{"formula": "Sc3NbCo4", "sg": "#123", "xc": "PBEsol+DMFT", "maximum short-time (τ = 0) d-shell moment [μ_B]": 1.762}
{"formula": "Y2Mn2Ga2C", "sg": "#12", "xc": "PBEsol+DMFT", "maximum short-time (τ = 0) d-shell moment [μ_B]": 2.916}